Calculated properties

| Formula | Case | Functional | Remark | ΔBE(C 1s) relative to C bound to 3 H and N in TDMASn vapor [eV] |
|---|---|---|---|---|
| α-cristobalite SiO2(101) with 4.9 single silanols per nm² | C atom (in C6H17N3Sn; bonded to 2 H and N) of the adsorbed product of the step O-Sn(NMe2)3* + H → O-Sn(NMe2)2(NMeCH2)* + H2 (earlier: Sn(NMe2)4 binds at O-H and loses NMe2 as HNMe2), coverage 0.61 per nm² | HSE06 ΔSCF on r2SCAN+rVV10 geometries | not checked against measurements; the product may have lower forms; about the mean of a spin-split line | -0.52 |